Simulation summary

- unsupported 8-cation-layer (011) slab cleaved from ferroelectric o-HfO2 (Pca21), polar axis ∥ c, adsorbate-free: HSE06 on r2SCAN+rVV10 geometries (remark: not checked against measurements; it may have no barrier to the lower form; only metastable; the k-mesh can miss a band edge) Eea relative to the bulk conduction-band edge (positively polarised face) -0.22 eV, bulk-referenced electron affinity (negative polarization face) 1.97 eV
- hydroxylated (101) face of α-cristobalite SiO2 with 4.9 OH nm⁻² present as single silanols, band of the antisymmetric Hf-Cl stretch of Cl bonded to Hf (mixed with the skeletal bend at Hf bonded to two Cl and three O; 2 modes per cell) at the reacting site after the step O-HfCl3* + iPrOH → O-HfCl2(OiPr)* + HCl (earlier: HfCl4 binds at O-H and loses Cl as HCl), in-plane cell area of 1.6 nm²: rev-vdW-DF2 (remark: the product may have lower forms) mean bond distance of the stretching bonds 2.400 Å